First-principles data

formula & space group & system & functional & remark & result \\
\hline
CrHf$_2$Si$_2$ & #127 & Cu$_{\mathrm{Cr}}$ defect, 1 in 6 & GGA-PBEsol & - & density of states within about 0.4 eV of the Fermi level 0.523 states/eV per atom \\
V-phase AlSc$_2$Si$_2$ & - & Tl$_{\mathrm{Al}}$ defect, 1 in 6 & GGA-PBEsol & - & density of states within about 0.4 eV of the Fermi level 0.390 states/eV per atom \\
Sr2PdCu4Sb3 & C222 & As substituting for Sb (4-fold site), 1 in 9 & GGA-PBEsol & - & density of states within about 0.4 eV of the Fermi level 0.296 states/eV per atom \\
Al$_6$CuRu$_3$ & #38 & - & AM05 & - & density of states within about 0.4 eV of the Fermi level 0.348 states/eV per atom \\
S$_2$Se$_6$Sn$_3$Ta & #156 & - & TM & - & density of states within about 0.4 eV of the Fermi level 0.210 states/eV per atom \\
ordered Ge$_{3.5}$Si$_{2.5}$C & #160 & Ga$_{\mathrm{Ge}}$ defect (site 7 of 7), 1 in 21 & r²SCAN & - & density of states within about 0.4 eV of the Fermi level 0.089 states/eV per atom \\
NbS & P3m1 & - & HISS & - & density of states within about 0.4 eV of the Fermi level 0.512 states/eV per atom \\
CHfNbS & #187 & Ta$_{\mathrm{Nb}}$ defect, 1 in 8 & OFR2 & - & density of states within about 0.4 eV of the Fermi level 0.345 states/eV per atom \\
GaMgPd$_2$ & #225 & - & GGA-PBEsol & - & density of states within about 0.4 eV of the Fermi level 0.397 states/eV per atom \\
LaSc3Zn4 & P4/mmm & Hf substituting for Sc (site 2 of 3), 1 in 12 & MS-B86bl & - & density of states within about 0.4 eV of the Fermi level 0.866 states/eV per atom \\
MgPd2Cu & I4/mmm & Au substituting for Pd (site 1 of 2), 1 in 16 & r²SCAN & - & density of states within about 0.4 eV of the Fermi level 0.244 states/eV per atom \\
TiMnRuAl & F-43m & Co substituting for Mn, 1 in 8 & GGA-PBEsol & - & density of states within about 0.4 eV of the Fermi level 0.739 states/eV per atom; spin polarisation near the Fermi level -73.63 %; largest spin moment on one atom 2.312 μB \\
Ba$_2$Mg$_6$Sn$_3$ & #157 & Cd$_{\mathrm{Mg}}$ defect (7-fold site), 1 in 18 & r²SCAN & - & density of states within about 0.4 eV of the Fermi level 0.329 states/eV per atom \\
Ni7Al3 & C2/m & neutral Al vacancy (next to 2 Al and 10 Ni), 30-atom cell & TM & - & density of states within about 0.4 eV of the Fermi level 0.919 states/eV per atom \\
Sc2Pd3Al & P-3m1 & neutral Al-on-Pd antisite (next to 1 Al, 6 Pd and 7 Sc), 48-atom cell & GGA-PBEsol & - & density of states within about 0.4 eV of the Fermi level 0.545 states/eV per atom \\
fluorite-type nickel disilicide & - & Hf$_{\mathrm{Ni}}$ defect, 1 in 8 & HSE & - & density of states within about 0.4 eV of the Fermi level 0.299 states/eV per atom \\
monoclinic tantalum ditelluride & #12 & - & r²SCAN & doubtful: a reported test of magnetic order or of stability may not show what is said of it & density of states within about 0.4 eV of the Fermi level 0.375 states/eV per atom \\
Ba2NiSbO6 & Fm-3m & Sn substituting for Sb, 1 in 4 & r²SCAN & - & density of states within about 0.4 eV of the Fermi level 0.188 states/eV per atom \\
La6PSb5 & C2/m & - & HISS & - & density of states within about 0.4 eV of the Fermi level 0.084 states/eV per atom \\
In2PAs & P3m1 & - & WC & - & density of states within about 0.4 eV of the Fermi level 0.406 states/eV per atom \\
Ga$_2$Pt$_9$Ta & #123 & V$_{\mathrm{Ga}}$[0] defect, 24-atom cell & GGA-PBEsol & - & density of states within about 0.4 eV of the Fermi level 0.552 states/eV per atom \\
AlAuTi & #107 & Pb$_{\mathrm{Al}}$ defect, 1 in 9 & r²SCAN & - & density of states within about 0.4 eV of the Fermi level 0.542 states/eV per atom \\
AuPd$_9$Sn$_2$ & #123 & - & HSE12s & - & density of states within about 0.4 eV of the Fermi level 0.479 states/eV per atom \\
Fe$_{11}$Si$_5$ & #221 & Mn$_{\mathrm{Si}}$ defect (site 1 of 3), 1 in 10 & r²SCAN & - & density of states within about 0.4 eV of the Fermi level 0.744 states/eV per atom; spin polarisation near the Fermi level -14.63 %; net spin moment of the cell 37.15 μB; largest spin moment on one atom 2.694 μB \\
Ba4Ga6Al8SiGe & I-42m & - & r²SCAN & doubtful & density of states within about 0.4 eV of the Fermi level 0.201 states/eV per atom \\
MoN$_3$W$_2$ & #187 & N$_{\mathrm{i}}$[0] defect, 24-atom cell & r²SCAN & - & density of states within about 0.4 eV of the Fermi level 0.380 states/eV per atom \\
AlNb$_8$ & #69 & V$_{\mathrm{Al}}$[0] defect, 36-atom cell & HSE & - & density of states within about 0.4 eV of the Fermi level 0.888 states/eV per atom \\
InSe$_4$Y$_5$ & #87 & - & r²SCAN & - & density of states within about 0.4 eV of the Fermi level 0.340 states/eV per atom \\
Y3Au2Zn3 & Cmcm & - & TASK & - & density of states within about 0.4 eV of the Fermi level 0.626 states/eV per atom \\
CS$_4$Se$_3$Y$_8$ & #166 & V$_{\mathrm{Y}}$[0] defect (next to 3 S and 3 Se), 32-atom cell & r²SCAN & - & density of states within about 0.4 eV of the Fermi level 0.332 states/eV per atom \\
AgRh$_2$Zr$_2$ & #127 & Nb$_{\mathrm{Zr}}$ defect, 1 in 12 & r²SCAN & - & density of states within about 0.4 eV of the Fermi level 0.646 states/eV per atom \\
LaRuSn$_3$ & #107 & Sb$_{\mathrm{Sn}}$ defect (6-fold site), 1 in 15 & HSEsol & - & density of states within about 0.4 eV of the Fermi level 0.315 states/eV per atom \\